Computed values

compound & space group & case & method & remark & result \\
\hline
amorphous Ga-Zn oxide (Ga:Zn = 1:1) & - & O atom (bonded to 1 Ga and 2 Zn; 2.56 Å from the defect) at an O vacancy (charge +2; the missing O was bonded to 2 Ga and 1 Zn; nearest metals Zn at 1.5 Å, Ga at 2.1 Å, Ga at 2.9 Å, Zn at 3.1 Å and Ga at 3.3 Å) & LAK on r2SCAN geometries & such values missed their lab check; a learned potential made the glass; includes a lasting rearrangement of the glass & ¹⁷O QCC (C_Q) 3.42 MHz \\
4H-silicon carbide & P6$_{3}$mc & Fe$_\text{Si}$, at the h site of Si, total magnetic moment 3 μ_B for q = +1 and 4 μ_B for q = 0 & HSE06 & the spin is unsure; such barriers missed their lab check, and real ones can be far lower & ΔE$_{b}$ for h⁺ capture (Marcus), initial charge state 0 0.03 eV \\
S at the O site near the interface of a-HfO$_{2}$ on ML WS$_{2}$ & - & 1.3 Å deep in the a-HfO$_{2}$ layer measured from interface 1, bonded to 3 Hf & HSE06+D3(BJ) & one site in one model; includes a wider rearrangement of the stack; this method missed its lab check & Hubbard U of the defect level, U_eff, with q = +1 as the middle charge state -0.87 eV \\
reaction 1/2 [NiCl2]2(g) + 6 SiH3Cl(g) → NiSi2(s) + 4 SiH2Cl2(g) + 5 H2(g) & - & - & rev-vdW-DF2 & this method missed its lab check, putting depositions too far uphill & reaction energy (electronic) -4.15 eV; free energy change of the reaction at 200 °C, 1 bar of each gas -5.18 eV; free energy change of the reaction at 300 °C, 1 bar of each gas -5.37 eV; free energy change of the reaction at 400 °C, 1 bar of each gas -5.57 eV \\
amorphous InGaZnO4 with 6.9 OH per nm² & - & reaction OH* + NH3 → NH2* + H2O (surface group's replacement), 1.16 nm² cell & rev-vdW-DF2//r2SCAN+rVV10 & not checked against measurements; one patch of a glass that a learned potential made & reactant adsorption energy (negative if bound) -0.94 eV; reaction energy from separated reactants to separated products 0.26 eV; energy of the adsorbed products relative to the separated reactants, prior to desorption -0.71 eV; energy cost of releasing the product molecule from the surface into the gas phase 0.97 eV \\
Ge–O bond cleavage in Ge(OH)$_{3}$-OSiH$_{3}$ (a cluster model of SiGe oxide) by HF in aqueous solution & - & no extra explicit waters, [etchant] = 1 mol/L, by an associative mechanism & PBE0-D3(BJ)/SMD//B3LYP-D4 & this method missed its lab check & Gibbs free energy of activation ΔG‡ at 25 °C for the greatest climb from the reactants or any previously reached minimum 73.4 kJ/mol; lg(k/s⁻¹) per bond from Eyring theory at 25 °C and c(etchant) = 1 mol/L -0.1 \\
Si3Ge (P-4m2) with Zn on 2.08% of the Si sites (7.5×10²⁰ cm⁻³) & - & ordered alloy, periodic array of neutral dopants, site beside 2 Si and 2 Ge, at the undoped r2SCAN lattice, site symmetry mm2, no spin-orbit coupling & TASK on r2SCAN geometries & not checked against measurements; another form is close in energy, and other methods may prefer it & Fermi level depth below the valence band maximum (undoped host, rigid-band approximation, same hole concentration) 0.479 eV; density of states at the Fermi energy for a rigid-band model of the pristine host with equal hole density 5.3e+21 per eV per cm³ \\
a-GaZnO (Ga:Zn = 1:2) & - & O atom (bonded to 3 Ga; 2.64 Å from the defect) at an O vacancy holding one H (charge +1; as H on metal; the missing O was bonded to 1 Ga and 2 Zn; nearest metals Ga at 1.7 Å, Zn at 1.9 Å, Zn at 3.3 Å, Zn at 3.3 Å and Ga at 3.3 Å) & LAK on r2SCAN geometries & such values missed their lab check; a learned potential made the glass & ¹⁷O QCC (C_Q) 5.62 MHz \\